Calculated properties

a vacancy of O at the 180° domain wall on (010) in polar orthorhombic (Pca21) HfO2 (with the tetragonal pattern kept and the polar layers in register, at -1% biaxial strain across the polar axis, charge 0, defect at (0.25, 0.75, 0.25) of the non-polar parent's cell, 3-fold O site, one defect per 53 Å² of wall) was studied in HSE06 on r²SCAN+rVV10 geometries (remark: not checked against measurements), where its defect–domain-wall binding energy (positive = attractive) equals 0.073 eV and its magnitude of the defect energy difference between the two domains equals 0.001 eV.
Within r²SCAN on r²SCAN+rVV10 geometries, Y in place of Ti at the head-to-tail 90° domain wall on (101) in tetragonal PbTiO3 (charge -1, defect at (0.5, 0.5, 0.5) of the non-polar parent's cell, one defect per 89 Å² of wall) (remark: not checked against measurements; the periodic cell distorts the wall's potential step; uncorrected for its images' field, which can attract the wall) is found to have a defect–domain-wall binding energy (positive = attractive) of 0.133 eV and a magnitude of the defect energy difference between the two domains of 0.001 eV.
Within HSE06 on r²SCAN+rVV10 geometries, V_O at the 180° (100) domain wall in orthorhombic Pca2_1 ZrO₂ (with the tetragonal pattern reversed and the polar layers in register, charge 0, defect at (0.25, 0.25, 0.25) of the non-polar parent's cell, 4-fold O site, one defect per 51 Å² of wall) (remark: not checked against measurements) is found to have a defect–domain-wall binding energy (positive = attractive) of 0.118 eV and a magnitude of the defect energy difference between the two domains of 0.004 eV.
Sr in place of Hf paired with a vacancy of O at the 180° domain wall on (100) in polar orthorhombic (Pca21) Hf0.5Zr0.5O2 (with the tetragonal pattern reversed and the polar layers in register, cations ordered in planes that alternate along c, charge 0, defect at (0, 0, 0) and (0.25, -0.25, 0.25) of the non-polar parent's cell, 3-fold O site, one defect per 51 Å² of wall) was studied in r²SCAN+rVV10 (remark: not checked against measurements; the wall slides freely from some places), where its defect–domain-wall binding energy (positive = attractive) equals 1.214 eV.
Within PBEsol on r²SCAN+rVV10 geometries, magnesium substituted on the hafnium site at the 180° domain wall on (100) in ferroelectric Pca2_1 Hf₀.₅Zr₀.₅O₂ (with the tetragonal pattern reversed and the polar layers in register, cations ordered in planes that alternate along c, charge -2, defect at (0, 0, 0) of the non-polar parent's cell, one defect per 51 Å² of wall) (remark: not checked against measurements; the wall slides freely from some places; uncorrected for its images' field, which can attract the wall) is found to have a defect–domain-wall binding energy (positive = attractive) of 0.259 eV.
substitutional Zr on the Al site at the 180° domain wall lying in the (213̄0) plane of wurtzite AlN (an IDB* with a kink every 2½ cells, whose step moves those kinks, charge +1, one defect per 123 Å² of wall) was studied in PBEsol on r²SCAN+rVV10 geometries (remark: not checked against measurements; uncorrected for its images' field, which can attract the wall), where its defect–domain-wall binding energy (positive = attractive) equals 0.088 eV and its magnitude of the defect energy difference between the two domains equals 0.001 eV.
Within PBEsol on r²SCAN+rVV10 geometries, Sn in place of Zn at the 180° domain wall on (21-30) in wurtzite ZnO (an IDB* with a kink every 2½ cells, whose step moves those kinks, charge +2, one defect per 89 Å² of wall) (remark: not checked against measurements; uncorrected for its images' field, which can attract the wall) is found to have a defect–domain-wall binding energy (positive = attractive) of 0.298 eV and a magnitude of the defect energy difference between the two domains of 0.000 eV.
Within LDA on r²SCAN+rVV10 geometries, a proton bound to O at the 180° domain wall on (110) in tetragonal PbTiO3 (with a and b clamped to SrTiO3, charge +1, defect at (0.5, 0.5, 0) of the non-polar parent's cell, one defect per 91 Å² of wall) (remark: not checked against measurements; uncorrected for its images' field, which can attract the wall) is found to have a defect–domain-wall binding energy (positive = attractive) of 0.171 eV and a magnitude of the defect energy difference between the two domains of 0.000 eV.
Mn in place of Ti paired with a vacancy of O at the 180° domain wall on (100) in tetragonal BaTiO3 (with a and b clamped to SrTiO3, charge 0, defect at (0.5, 0.5, 0.5) and (0.5, 0.5, 0) of the non-polar parent's cell, one defect per 65 Å² of wall) was studied in r²SCAN+rVV10 (remark: not checked against measurements; one structure has almost no gap; the defect partly reverses its neighbours), where its defect–domain-wall binding energy (positive = attractive) equals 0.052 eV and its magnitude of the defect energy difference between the two domains equals 0.000 eV.
aluminum substituted on the hafnium site at the 180° domain wall on (010) in ferroelectric Pca2_1 HfO₂ (with the tetragonal pattern kept and the polar layers in register, at +1% biaxial strain across the polar axis, charge -1, defect at (0, 0, 0) of the non-polar parent's cell, one defect per 53 Å² of wall) was studied in LDA on r²SCAN+rVV10 geometries (remark: not checked against measurements; uncorrected for its images' field, which can attract the wall), where its defect–domain-wall binding energy (positive = attractive) equals 0.444 eV and its magnitude of the defect energy difference between the two domains equals 0.000 eV.
substitutional Gd on the Ga site at the 180° domain wall lying in the (213̄0) plane of wurtzite GaN (an IDB* with a kink every 2½ cells, whose step moves those kinks, charge 0, one defect per 87 Å² of wall) was studied in r²SCAN on r²SCAN+rVV10 geometries (remark: not checked against measurements), where its defect–domain-wall binding energy (positive = attractive) equals 0.126 eV and its magnitude of the defect energy difference between the two domains equals 0.000 eV.
substitutional B on the Zn site at the 180° domain wall lying in the (213̄0) plane of wurtzite ZnO (an IDB* with a kink every 2½ cells, whose step moves those kinks, charge +1, one defect per 89 Å² of wall) was studied in r²SCAN on r²SCAN+rVV10 geometries (remark: not checked against measurements; uncorrected for its images' field, which can attract the wall), where its defect–domain-wall binding energy (positive = attractive) equals 0.196 eV and its magnitude of the defect energy difference between the two domains equals 0.000 eV.